crystal	symmetry	case	theory	remark	result
Zr2Mo3WN6	Cm	-	PET-MAD-S 1.6 (machine-learned potential)	-	volume 10.9 A^3/atom
TiHf₃N₄	Pm-3m	vanadium at the Ti position, sublattice concentration 1/4	SCAN	doubtful: the run may have ended in a false, metastable or unconverged electronic or spin state	DOS near EF (about ±0.4 eV) 0.395 states/eV per atom; total magnetization of the cell 0.017 Bohr magnetons; maximum local spin moment 0.004 Bohr magnetons